r2SCAN+rVV10 gives orthorhombic TaMoTe4 (space group Pmn2_1, #31) a total DOS at the Fermi energy calculated with SOC of 0.38 per eV per atom.

r²SCAN gives CrB-type ThIr a total DOS at the Fermi energy calculated with SOC of 0.57 per eV per atom.

r²SCAN predicts that monoclinic Sc2PtAu6 (space group C2/m, #12) has a total DOS at the Fermi energy calculated with SOC of 0.37 per eV per atom.

r²SCAN gives orthorhombic V3Co3Pt2 (space group Pmmm, #47) a total DOS at the Fermi energy calculated with SOC of 0.77 per eV per atom and a spin-orbit-corrected cohesive energy E_coh of 5.05 eV/atom.

r²SCAN predicts that hexagonal Ti3Rh2Au3 (space group P-62m, #189) has a total DOS at the Fermi energy calculated with SOC of 0.74 per eV per atom.

r2SCAN+U gives trigonal Sr3NiIr2O9 (space group P-3m1, #164) a total DOS at the Fermi energy calculated with SOC of 0.21 per eV per atom.

r²SCAN predicts that VNiSb (space group P4/nmm) has a total DOS at the Fermi energy calculated with SOC of 0.51 per eV per atom.

r2SCAN+rVV10 gives SrAg8Te6 (space group R-3) a total DOS at the Fermi energy calculated with SOC of 0.49 per eV per atom.